beta-tricalcium dinitride
functional: DFT-r2SCAN
calculated VBM–CBM gap: 1.2 eV
measured: Ca3N2 (α, anti-bixbyite, Ia-3): band gap = 1.55 eV

Nd<sub>2</sub>Mo<sub>3</sub>O<sub>12</sub> in C2/c, #15
functional: DFT-HSE06
atomic volume: 15 Å^3/atom